the aqueous cleavage of the Hf-O bond of Hf(OH)F2-OHf(OH)3 (a cluster model of HfO2) by HF2⁻, 3 further explicit waters, etchant at 1 mol/L, a path on which the metal first binds the new group / ωB97M-V/SMD//B3LYP-D4 (remark: this method missed its lab check; includes the metal's uptake of water; the metal may hold too few waters; forms with a further bridge, which can be much lower, were left out) / E_el(product complex) − E_el(separated reactants): -255.7 kJ mol⁻¹
GaN, aluminum–vacancy complex (Al_Ga–Vac_Ga), defect charge -1, C1 point symmetry / r²SCAN / d_min(Al–N) at the defect: 1.811 Å / total spin magnetic moment: 2 μB
Ti₅Si₃ [No. 193], interstitial iridium atom (Irᵢ) / RPBE on r2SCAN geometries (remark: not checked against measurements) / E_sol(Ir) vs. bulk Ir: 0.56 eV
pristine Mo(110) slab, band of the rock of CH3 bonded to N (mixed with the antisymmetric N-C stretch of CH3 bonded to N; the 4th highest in wavenumber of 4 such; one mode per cell) at the reacting site before the step NMe2* + H* → HNMe2 (earlier: HNMe2 dissociates at a bond to H), 1.1 nm² surface cell / rev-vdW-DF2 (remark: such values missed their lab check in r2SCAN+rVV10) / ν̃_harm: 995 1/cm
alpha-quartz SiO₂ [No. 154], hafnium–nitrogen complex (Hf_Si–N_O), charge +1, spin 1, about C1 symmetry, nucleus: O with 2 Si at 1.60 to 1.62 Å, 2.62 Å from the atom with the most spin / r2SCAN on HSE06 geometries (remark: in a test radical the isotropic part was over 25% off the all-electron value) / ¹⁷O Fermi contact term: -10.8 MHz / ¹⁷O dipolar hyperfine coupling T (A∥ = a_iso + 2T): -2.93 MHz
a regular Al-O bond near the interface of Al2O3 on As-terminated In0.5Ga0.5As(001), 1.0 Å into the amorphous Al2O3 from interface 1, the upper As-terminated (001) face of In0.5Ga0.5As against Al2O3, total charge 0, reaction: Al-O + NH3 → Al-NH2 + H-O / r²SCAN (remark: one path at one site in one model; the bonds that change differ from those named; an end point may not be fully relaxed; the products have a lower arrangement; not checked against measurements) / reverse activation energy: 0.42 eV / reaction energy: 2.43 eV
the reaction Rh(cod)(Cp)* → Rh(cod)* + (Cp)* on Rh(111) precovered with 7.6 O per nm², 1.57 nm² cell, cod: 1,5-cyclooctadiene / harmonic transition-state theory on RPBE//rev-vdW-DF2 (remark: the layer rearranges into a higher form than its reference, and a lower one may exist; the layer has a lower arrangement that the search missed; the search may have missed a lower arrangement of the layer; the path may rise further; only an estimate, as no saddle converged; may be too fast, as any rise to the separated fragments isn't counted; the reactant is unbound in this method, so this means little) / 200 °C forward rate constant, log10(k/s⁻¹): 4.0 / 300 °C forward rate constant, log10(k/s⁻¹): 5.6 / 400 °C forward rate constant, log10(k/s⁻¹): 6.8
clean (101̄0)-oriented AlN surface, F atom (in F4Mo; bonded to Mo) of reacted MoF6 (split into F4Mo (on Al and N) and 2 × F (on Al)), at a coverage of 1.08/nm² / r2SCAN on r2SCAN+rVV10 geometries (remark: other products may be lower) / ground-state partial charge on F from Bader analysis: -0.52 e
amorphous HfO₂ with a surface fluorine density of 6.7 nm⁻², C atom (bonded to H, 2 C and Ru; one of 10 alike) of intact adsorbed RuCp2, at a coverage of 0.84/nm² / PBEsol ΔSCF on r2SCAN+rVV10 geometries (remark: not checked against measurements; one small patch, and a learned potential made the glass; the surface is metastable, as it has a lower form) / core-level C 1s binding-energy shift (relative to C bonded to H, 2 C and Ru in gaseous RuCp2): 0.36 eV
GaAs, tellurium–vacancy complex (Te_As–Vac_Ga), charge 0, spin 1, about C3v symmetry, nucleus: Ga with 4 As at 2.45 to 2.46 Å, 4.82 Å from the atom with the most spin, mean of 6 alike / HSE (remark: the ground state is unsure; probably depends on the cell's size; the isotropic part lacks core polarization) / ⁶⁹Ga principal hyperfine coupling constant (smallest in magnitude): -5.61 MHz / middle principal value of A(⁶⁹Ga) by magnitude: -5.87 MHz / largest-magnitude principal value of the ⁶⁹Ga hyperfine tensor: -6.12 MHz
amorphous oxide of In and Ga in the atomic ratio 2:1, O atom (neighbours Ga at 1.93 Å (which has 5 O), In at 2.13 Å (5 O), In at 2.14 Å (5 O); 2.8 Å from the defect) at an O vacancy (charge 0; the missing O was bonded to 2 In and 1 Ga; nearest metals Ga at 1.7 Å, In at 1.9 Å, In at 2.4 Å, In at 3.0 Å and Ga at 3.1 Å) / HSE06 ΔSCF on r2SCAN geometries (remark: not checked against measurements; a learned potential made the glass) / ΔBE(O 1s) relative to the O mean in the defect-free film: -0.29 eV
beta-SiC, antisite silicon on the carbon sublattice (Si_C), 3C polytype, charge +1, spin 1/2, about Cs symmetry, nucleus: Si with 3 C at 1.86 to 1.88 Å and 1 Si at 2.16 Å, 2.16 Å from the atom with the most spin, mean of 2 alike / HSE / Voronoi atomic spin population ρ: 0.017 electrons / s-orbital spin population in the atom's PAW sphere: -0.001 electrons / integrated p spin density inside the atomic PAW sphere: 0.006 electrons / atomic d spin population ρ_d (PAW sphere): 0.005 electrons
bare amorphous Al2O3, Cl atom (bonded to Al of the surface) of reacted BCl3 (split into BCl2 (on Al and O) and Cl (on Al)), coverage 0.90 per nm² / r2SCAN ΔSCF on r2SCAN+rVV10 geometries (remark: its lab check passed, but had no case like this; one small patch, and a learned potential made the glass; other products may be lower) / Cl 2p3/2 BE (vs. E_vac of the adsorbate-free surface, one-point calibration to experiment): 204.30 eV
In-Ga-Zn oxide (amorphous, 1:1:2 metal atomic ratio), Zn atom (neighbours O at 1.91, 1.97, 1.98 and 2.06 Å; nearest metal Zn at 2.89 Å), quenched, defect-free, sample ID 7 / r²SCAN (remark: not checked against measurements; a learned potential made the glass) / ΔE_B(Zn 1s, initial state) with respect to the pristine-film Zn average: -0.31 eV
O vacancy close to the SiO₂/Si₀.₂₅Ge₀.₇₅(001) interface, with unstrained Si₀.₂₅Ge₀.₇₅, 1.4 Å into the amorphous SiO2 from interface 1, total charge 0, reaction: Si-Si + H2 → Si-H + H-Si / RPBE (remark: one path at one site in one model; not checked against measurements) / apparent activation energy relative to the separated neutral site and gas-phase H₂: 2.80 eV
amorphous In-Ga-Zn oxide (In:Ga:Zn = 2:3:1), O atom (bonded to 3 In and 1 Ga at 1.95 to 2.32 Å), defect-free, quenched sample 4 / r²SCAN (remark: such values missed their lab check; a learned potential made the glass; the sign means little, as η is near 1) / ¹⁷O quadrupolar coupling constant C_Q: 3.36 MHz / electric-field-gradient (EFG) asymmetry η: 1
V(001)/P4mm-PbZr₀.₅Ti₀.₅O₃(001)/V(001) junction in short circuit, 16 cation planes thick, ending in (Zr,Ti)O2 below and PbO above, ordered alloy, bcc V strained to fit the film, single domain / RPBE on r2SCAN+rVV10 geometries (remark: not checked against measurements; the electrode is strained by up to 5.3%; a band edge is near the Fermi level in r2SCAN+rVV10, so carriers may spill into the film; an interface reacted; carriers spilled into the film in r2SCAN+rVV10, so barriers and fields reflect a pinned band edge, not the interface; such voltages were far off in lab checks, mostly with the wrong sign) / built-in voltage V_bi (top minus bottom electron barrier, D = 0): 0.95 V
reaction 2 WOF4(g) + B2H6(g) → W(s) + WO2F2(g) + 2 BF3(g) + 3 H2(g) / rev-vdW-DF2 (remark: this method missed its lab check, putting depositions too far uphill) / electronic contribution to the reaction energy: -2.86 eV / Gibbs reaction energy at 200 °C, all gases at 1 bar each: -4.91 eV / Gibbs reaction energy at 300 °C, all gases at 1 bar each: -5.27 eV / Gibbs reaction energy at 400 °C, all gases at 1 bar each: -5.63 eV
In/Cu(100), single adatom at a close-packed step / transition-state theory on r2SCAN+rVV10 (remark: this method missed its lab check on barriers; the prefactor is assumed, and may be tenfold off) / rate constant k(25 °C) per path for descent of the step by the exchange mechanism: 870 s⁻¹ / rate constant k(100 °C) per path for descent of the step by the exchange mechanism: 66000 s⁻¹ / rate constant k(250 °C) per path for descent of the step by the exchange mechanism: 9.4e+06 s⁻¹ / rate constant k(400 °C) per path for descent of the step by the exchange mechanism: 1.5e+08 s⁻¹
post-reaction complex for the gas-phase ligand metathesis ZrHF₃ + SiH₄ → ZrH₂F₂ + SiH₃F, multiplicity: singlet / ωB97X-D3(BJ) / S_rel (298 K, 1 bar, separated reactants as zero): -118.3 J/(mol K) / Hirshfeld charge of the first reactant fragment: -0.09 e
zircon-type ZrSiO₄, phosphorus substituting for silicon (P_Si), overall spin moment 1 μB when the defect charge is -2, 0 μB when it is -3, metastable arrangement when it is -2 / r²SCAN (remark: it has rearranged away from the named sites; one charge is never the lowest (negative U); such barriers missed their lab check, and real ones can be far lower) / classical e⁻ capture barrier (CCD curve crossing, q_initial = -2): 0.04 eV / Marcus-theory energy barrier to electron capture, initial charge -2: 0.02 eV / non-radiative hole-capture barrier by Marcus theory, starting from charge state -3: 1.39 eV
ordered Mg₀.₅Zn₀.₅Se [No. 115], tin substituting for magnesium (Sn_Mg), atomically ordered alloy / DD-RSH-CAM / d_NN(Sn–Se) at q = +2: 2.54 Å / distance of the Sn atom from the lattice site, charge +2: 0.01 Å / d_NN(Sn–Se) at q = 0: 2.79 Å / distance of the Sn atom from the lattice site, charge 0: 0.02 Å
bixbyite In₂O₃(111) with a bridging hydroxyl coverage of 3.4 OH/nm², reaction O-H* + InMe2(OiPr) → O-InMe(OiPr)* + CH4 (first ligand exchange), 1.78 nm² supercell / transition-state theory on HSE06-D3(BJ)//r2SCAN+rVV10 (remark: r2SCAN+rVV10 missed its lab check on barriers) / log10 of the surface reaction rate constant in s⁻¹, starting from the adsorbed state, at 100 °C: -6.7 / log10 of the surface reaction rate constant in s⁻¹, starting from the adsorbed state, at 200 °C: -2.4 / log10 of the surface reaction rate constant in s⁻¹, starting from the adsorbed state, at 300 °C: 0.4 / log10 of the surface reaction rate constant in s⁻¹, starting from the adsorbed state, at 400 °C: 2.3
ordered Ga₀.₇₅Al₀.₂₅P [No. 215], hafnium substituting for aluminum (Hf_Al), atomically ordered alloy / r2SCAN with HSE06 band edges (remark: this method missed its lab check on levels) / zero-phonon energy for hole capture at a centre of charge 0: 1.68 eV / relaxation energy for hole capture in charge state 0: 0.07 eV / emission linewidth at room temperature for hole capture by the 0 charge state: 0.15 eV